{"formula": "a-In–Ga–Zn–O with cation ratio In:Ga:Zn = 1:4:1", "case": "Ga atom (neighbours O at 1.86, 1.88, 1.94 and 2.17 Å; H at 1.64 Å; nearest metal Ga at 3.00 Å; 1.64 Å from the defect) at an O vacancy holding one H (charge -1; as H on metal; the missing O was bonded to 1 In and 2 Ga; nearest metals In at 1.8 Å, Ga at 1.8 Å, Ga at 2.4 Å, Ga at 3.2 Å and Ga at 3.3 Å)", "xc": "HSE06 ΔSCF on r2SCAN geometries", "remark": "not checked against measurements; a learned potential made the glass; metals trap two of the electrons, and in HSE06 such forms are almost never as stable as charge +1; without the cell's charged background, about 0.2 eV higher per unit of positive charge", "core-level Ga 2p binding-energy shift (relative to its element's mean in the defect-free film) [eV]": -0.57}
{"formula": "clean m-ZrO2(-111)", "case": "surface Zr atom (bonded to 6 O, and to Br of the adsorbate; 0.8 Å below the adsorbate-free surface's top heavy atom) beside reacted Br2 (split into Br (on Zr) and Br (on O and Zr)), adsorbed at a surface density of 0.75 × 10¹⁴ per cm²", "xc": "PBEsol ΔSCF on r2SCAN+rVV10 geometries", "remark": "its lab check passed, but had no case like this; other products may be lower; less sure for a transition metal in a compound", "core-level Zr 3d5/2 binding-energy shift (relative to the substrate's own line) [eV]": -0.09}
{"formula": "GaP", "sg": "F-43m, no. 216", "case": "cleavage along the (111) plane, cleavage between adjacent Ga and P planes spaced 2.36 Å apart", "xc": "r2SCAN meta-GGA", "traction (at a rigid opening of 1.4 Å) [GPa]": 13.9, "traction (at a rigid opening of 1.9 Å) [GPa]": 6.73, "traction (at a rigid opening of 2.6 Å) [GPa]": 2.22, "traction (at a rigid opening of 3.6 Å) [GPa]": 0.34}
{"formula": "F-covered Si(100)-p(2×1) with all dimers doubly occupied (one F per dimer Si)", "case": "surface Si atom (bonded to 3 Si, and to N of the adsorbate; 1.4 Å below the adsorbate-free surface's top heavy atom) beside reacted Ti(NMe2)4 (split into C6H18FN3Ti (with F from the slab, with no bond to the surface) and C2H6N (on Si)), adsorbed at a surface density of 0.85 × 10¹⁴ per cm²", "xc": "PBEsol ΔSCF on r2SCAN+rVV10 geometries", "remark": "its lab check passed, but had no case like this; other products may be lower", "core-level Si 2p3/2 binding energy (from the vacuum level of the adsorbate-free surface, calibrated to one measured line) [eV]": 106.10, "core-level Si 2p3/2 binding-energy shift (relative to the substrate's own line) [eV]": 0.47}
{"formula": "HfZrO4", "sg": "Pc, no. 7", "case": "Si_Hf, total magnetization (μB): 0 for q = 0, 1 for q = -1, metastable minimum for q = -1", "xc": "r2SCAN meta-GGA", "remark": "it has rearranged away from the named sites; from an extrapolated curve; such barriers missed their lab check, and real ones can be far lower", "classical capture barrier from the configuration-coordinate curves (electron capture at charge 0) [eV]": 0.21, "Marcus capture barrier (electron capture at charge 0) [eV]": 0.22}
{"formula": "C", "sg": "Fd-3m, no. 227", "case": "B_i, total magnetization (μB): 0 for q = -1, 1 for q = -2, metastable minimum for q = -1", "xc": "HISS", "remark": "the same atoms are lower as another defect; a lower electronic state was found; such barriers missed their lab check, and real ones can be far lower", "classical capture barrier from the configuration-coordinate curves (electron capture at charge -1) [eV]": 0.08, "Marcus capture barrier (electron capture at charge -1) [eV]": 0.14}
{"formula": "non-crystalline In-Zn oxide of metal composition In:Zn = 1:1", "case": "Zn atom (bonded to 4 O; 2.85 Å from the defect) at interstitial H (charge +1; as a hydroxyl; nearest metals In at 2.6 Å, In at 2.6 Å, In at 2.8 Å, Zn at 2.9 Å and Zn at 3.1 Å)", "xc": "r2SCAN meta-GGA", "remark": "such values missed their lab check; a learned potential made the glass", "quadrupole coupling C_Q of ⁶⁷Zn [MHz]": -14.8, "field-gradient asymmetry η": 0.54}
{"formula": "CaF2", "sg": "Fm-3m", "case": "Sn migration by the interstitial mechanism, path: the lowest for long-range travel, charge +2", "xc": "GGA-PBEsol", "remark": "depends on the cell's size; a rival form or path lies close; not checked against measurements", "lowest principal value of the saddle's elastic dipole less the ground state's orientation average (positive if it expands the crystal) [eV]": 0.0, "middle principal value of the saddle's elastic dipole less the ground state's orientation average (positive if it expands the crystal) [eV]": 2.4, "highest principal value of the saddle's elastic dipole less the ground state's orientation average (positive if it expands the crystal) [eV]": 5.5}
{"formula": "Pt on Ti's site in amorphous Ru50Ti50", "case": "mean over sites", "xc": "r2SCAN meta-GGA", "remark": "this method missed its lab check; a learned potential made the glass; only 1 site gave a value; sites were chosen for an easy hop of the host's atom", "activation energy of the vacancy hop relative to Ti's own (barrier difference less binding) [eV]": 0.02}
{"formula": "a bilayer of WSSe (Se-W-S from the bottom) on WSSe (S-W-Se from the bottom) in AbA BcB stacking", "case": "under a vertical pressure of 4 GPa, sites lettered from the bottom, anions in capitals", "xc": "rev-vdW-DF2", "remark": "not checked against measurements", "calculated band gap [eV]": 1.25}
{"formula": "cation-deficient wurtzite AlN with 2.08% of cation sites vacant to compensate Si on 6.25% of cation sites", "case": "(0001) film, in-plane biaxial strain 0%, a single quasi-random Al44Si3N48 configuration, best (lowest) unconstrained path found for reversing P in 48 f.u.", "xc": "DFT-LDA", "remark": "not checked against measurements", "switching barrier [meV per formula unit]": 73.1}
{"formula": "metathesis reaction W(CH3)3F3 + Al(CH3)3 → W(CH3)4F2 + Al(CH3)2F in the gas phase", "xc": "PW6B95-D3(BJ)//ωB97X-D3(BJ)", "remark": "not checked against measurements", "reaction enthalpy at 298 K [kJ/mol]": -48.9}
{"formula": "alpha-Al2O3", "sg": "R-3c", "case": "Cl on O's site next to F on O's site, charge +1, spin 1/2, about C1 symmetry, nucleus: Cl with 4 Al at 2.17 to 2.30 Å, part of the defect, 3.86 Å from the atom with the most spin", "xc": "HSE06 hybrid DFT", "remark": "this charge is never the stable one; the isotropic part lacks core polarization; in a test radical the isotropic part was over 25% off the all-electron value", "isotropic ³⁵Cl hyperfine coupling a [MHz]": 38.4, "axial ³⁵Cl hyperfine coupling b (A∥ = a + 2b) [MHz]": 1.31}
{"formula": "bare Mo(110) surface", "case": "C atom (bonded to H, 2 C and Ru, and to Mo of the surface; C-C 1.43 to 1.50 Å, C-Ru 2.25 Å, C-surface Mo 2.55 Å) of intact adsorbed (benzene)(1,3-cyclohexadiene)ruthenium, adsorbed at a surface density of 0.89 × 10¹⁴ per cm²", "xc": "PBEsol ΔSCF on r2SCAN+rVV10 geometries", "remark": "its lab check passed, but had no case like this; partly dissociated, with a bond stretched by over 18%", "core-level C 1s binding energy (from the Fermi level, calibrated to one measured line) [eV]": 284.53}
{"formula": "reaction Si2H6* → SiH3SiH2* + H* on Si-terminated PtSi(011) (axes b < a < c) precovered with 5.1 F per nm²", "case": "slab cell with a surface area of 1.58 nm²", "xc": "harmonic transition-state theory on optB88-vdW//rev-vdW-DF2", "remark": "the same calculation in rev-vdW-DF2 missed its lab check on clean surfaces' barriers", "log10 of the backward rate constant in s⁻¹ (300 °C, per site at unit coverages)": 10.5}
{"formula": "amorphous In-Ga-Zn oxide (In:Ga:Zn = 2:1:3)", "case": "O atom (bonded to 1 In, 1 Ga and 1 Zn; 3.99 Å from the defect) at interstitial H (charge -1; as H on metal; nearest metals Zn at 1.7 Å, In at 1.9 Å, Zn at 2.9 Å, Zn at 3.4 Å and Ga at 3.5 Å)", "xc": "LAK on r2SCAN geometries", "remark": "such values missed their lab check; a learned potential made the glass; usually not the lowest form at this charge; includes a lasting rearrangement of the glass", "quadrupole coupling C_Q of ¹⁷O [MHz]": 4.23}
{"formula": "missing O atom with H added, near the boundary of amorphous HfO2 on amorphous SiO2", "case": "2.0 Å into the a-HfO2 from interface 1", "xc": "HSE06 hybrid DFT", "remark": "one site in one model; the passivant doesn't stay bonded at the defect; this method missed its lab check", "isotropic Hf-177 hyperfine coupling of the atom with the most spin (charge state +2) [MHz]": 335.1}
{"formula": "the reaction Ti(CH3)Cl* → Ti(CH3)* + Cl* on Al-terminated Al3Ti(110) precovered with 5.7 Al(CH3) per nm²", "case": "1.4 nm² cell", "xc": "harmonic transition-state theory on rev-vdW-DF2", "remark": "this method missed its lab check on clean surfaces' barriers; an adsorbed state may be short-lived; the layer has a lower arrangement that the search missed; the barrier may be too high, as the path starts above the reactants' lowest state; the layer rearranges into a higher form than its reference, and a lower one may exist; the search may have missed a lower arrangement of the layer", "log10 of the backward rate constant in s⁻¹ (300 °C, per site at unit coverages)": 6.1}
{"formula": "migration of B interstitials along the (011) twin boundary in TiSi2 with the C54 structure", "case": "lattice parameters labelled so that a < b < c", "xc": "r2SCAN meta-GGA", "remark": "not checked against measurements", "migration barrier (along [100]) [eV]": 1.82, "migration barrier (along [01-1]) [eV]": 1.60, "migration barrier in the easiest direction minus the bulk's [eV]": -0.10, "migration barrier in the easiest direction minus the bulk's, plus the segregation energy [eV]": -0.19}
{"formula": "NiAl", "sg": "Pm-3m, no. 221", "case": "randomly distributed substitutional In on Al sites, concentration 50% on the aluminum sublattice, 25.0 per 100 sites overall", "xc": "GGA-PBEsol", "density of states at the Fermi level [states/(eV atom)]": 0.41}
{"formula": "reaction Ru(hfac)2(CO)2* → Ru(hfac)2(CO)* + CO* on Ru(0001) precovered with 15.7 Zn per nm²", "case": "1.59 nm² cell, hfac: hexafluoroacetylacetonate", "xc": "harmonic transition-state theory on optB88-vdW//rev-vdW-DF2", "remark": "the same calculation in rev-vdW-DF2 missed its lab check on clean surfaces' barriers; may be too fast, as any rise to the separated fragments isn't counted", "log10 of the forward rate constant in s⁻¹ (200 °C)": -3.8, "log10 of the forward rate constant in s⁻¹ (300 °C)": -0.9, "log10 of the forward rate constant in s⁻¹ (400 °C)": 1.2, "log10 of the reaction probability per collision from the gas (300 °C)": -14.0}
{"formula": "hydroxylated (-111) face of monoclinic-phase HfO2 with singly coordinated OH at 2.3 nm⁻² and bridging OH at 2.3 nm⁻²", "case": "band of the Hf-O stretch of OH bonded to two Hf (mixed with the bend of OH bonded to two Hf; antisymmetric Hf-O stretch of O bonded to four Hf; the higher in wavenumber of 2 such; one mode per cell) at the reacting site after the step O-HfCl3* + H2O → O-HfCl2(OH)* + HCl (earlier: HfCl4 binds at O-H and loses Cl as HCl), 1.3 nm² per periodic cell", "xc": "GGA-PBEsol", "remark": "not checked against measurements; the product may have lower forms; rough, from few k-points", "infrared intensity (per cell, summed over both in-plane directions) [km/mol]": 16}
{"formula": "the gas-phase dissociation TaF4(NiPr2)⁻ → TaF4 + NiPr2⁻", "xc": "ωB97M-V//ωB97X-D3(BJ)", "remark": "not checked against measurements", "dissociation energy at 0 K [eV]": 3.85}
{"formula": "MgO", "case": "Hg_Mg, charge +2, spin 1, about Oh symmetry, nucleus: Mg with 6 O at 2.05 to 2.16 Å, 3.05 Å from the atom with the most spin, mean of 12 alike", "xc": "r2SCAN on HSE06 geometries", "net spin on the atom (in its Voronoi cell) [electrons]": -0.004}
{"formula": "SiH2I2 on MnP-type RhSi(011) (axes b < a < c), Si termination, precovered with 8.8 Cl per nm²", "case": "slab cell with a surface area of 1.58 nm²", "xc": "RPBE//rev-vdW-DF2", "remark": "the same calculation in rev-vdW-DF2 missed its lab check on clean surfaces", "adsorption energy (negative if bound) [eV]": 1.47}
{"formula": "(10-10) face of AlN with all outermost Al singly NH2-terminated and all outermost N singly H-terminated", "case": "reaction N-AlMeCl* + NH2 → N-AlCl(NH2)* + Me (ligand's substitution by a radical; following N-H* + AlMe2Cl → N-AlMeCl* + CH4; the grafted Al is bonded to one N and one NH2 of the surface), A_cell = 0.93 nm²", "xc": "transition-state theory on HSE06-D3(BJ)//r2SCAN+rVV10", "remark": "not checked against measurements", "log10 of the rate of crossing the barrier in s⁻¹ (from the gas at 1 Torr, per free site, 100 °C)": -9.4, "log10 of the rate of crossing the barrier in s⁻¹ (from the gas at 1 Torr, per free site, 200 °C)": -6.9, "log10 of the rate of crossing the barrier in s⁻¹ (from the gas at 1 Torr, per free site, 300 °C)": -5.2, "log10 of the rate of crossing the barrier in s⁻¹ (from the gas at 1 Torr, per free site, 400 °C)": -4.0, "log10 of the rate constant of crossing the barrier in s⁻¹ (from the adsorbed state, 100 °C)": -3.7, "log10 of the rate constant of crossing the barrier in s⁻¹ (from the adsorbed state, 200 °C)": -0.8}
{"formula": "a-In–Ga–Zn–O with cation ratio In:Ga:Zn = 5:1:6", "case": "Zn atom (bonded to 4 O; 3.35 Å from the defect) at interstitial H (charge +1; as a hydroxyl; nearest metals Ga at 2.4 Å, In at 2.6 Å, Zn at 2.9 Å, In at 3.1 Å and In at 3.2 Å)", "xc": "r2SCAN meta-GGA", "remark": "such values missed their lab check; a learned potential made the glass", "quadrupole coupling C_Q of ⁶⁷Zn [MHz]": -18.2, "field-gradient asymmetry η": 0.76}
{"formula": "Si2N2O", "case": "nitrogen recoil atom, sinoite-type, a > b > c, coordinated by 3 Si, 200-atom cell, T = 0 K, initial velocity along [-0.82 0.89 1], 38° from a bond vector toward a neighbor, aimed to miss the O atom 2.5 Å ahead by 1.0 Å", "xc": "r2SCAN molecular dynamics", "remark": "this method missed its lab check in oxides", "threshold displacement energy (for any lasting damage) [eV]": 19.7, "threshold displacement energy (for a Frenkel pair, not necessarily of the struck atom) [eV]": 19.7}
{"formula": "non-crystalline Ga-Zn oxide of metal composition Ga:Zn = 1:5", "case": "O atom (bonded to 4 Zn at 1.96 to 2.03 Å), pristine, quenched model 4", "xc": "r2SCAN meta-GGA", "remark": "such values missed their lab check; a learned potential made the glass", "quadrupole coupling C_Q of ¹⁷O [MHz]": 3.40, "field-gradient asymmetry η": 0.41}
{"formula": "GeO2 on Ge(001)", "case": "Ge atom (bonded to 1 O at 1.80 Å and 2 Ge at 2.59 to 2.62 Å; 0.0 Å from the defect's centre; 0.3 Å into the Ge from the interface) at a Ge dangling bond (backed by two Ge and one O) (charge -1; 0.3 Å into the Ge from the interface) in a stack", "xc": "PBEsol ΔSCF on HSE06 geometries", "remark": "atoms' shifts narrowly missed their lab check; one small model of the interface", "core-level Ge 2p binding-energy shift (relative to the same atom without the defect) [eV]": -0.85, "initial-state part of the Ge 2p shift (relative to the same atom without the defect) [eV]": -0.79, "final-state (screening) part of the Ge 2p shift (relative to the same atom without the defect) [eV]": -0.06}
{"formula": "first intermediate in the aqueous cleavage of the Si-Ge bond of SiH2(OH)-GeH3 (a cluster model of SiGe) by F⁻ with NH4⁺", "case": "3 further explicit waters, etchant at 1 mol/L, its parts already together, associative path; at this point: adduct", "xc": "B3LYP-D4/C-PCM", "Si-Ge distance (bond to the leaving group) [Å]": 2.406, "Si-F distance (new bond) [Å]": 1.869, "angle between the new bond and the bond to the leaving group [degrees]": 86}
{"formula": "metathesis reaction TiH2I2 + SiH4 → TiH3I + SiH3I in the gas phase", "xc": "collision-limit rate theory on ωB97M-V//ωB97X-D3(BJ)", "remark": "not checked against measurements; no saddle was found, and the real rate may be far lower; the pair may lose H2 instead", "log10 of an upper bound on the reaction probability per collision (100 °C, high-pressure limit)": -15.2, "log10 of an upper bound on the reaction probability per collision (200 °C, high-pressure limit)": -11.8, "log10 of an upper bound on the reaction probability per collision (300 °C, high-pressure limit)": -9.6, "log10 of an upper bound on the reaction probability per collision (400 °C, high-pressure limit)": -8.1}